Computed values

Crystal	Space group	Case	Theory	Surface energy [J/m2]
CrP3O9 (chromium(III) metaphosphate)	P2_1/c, no. 14	(010) slab, top layer O, then PO	r²SCAN+U	0.50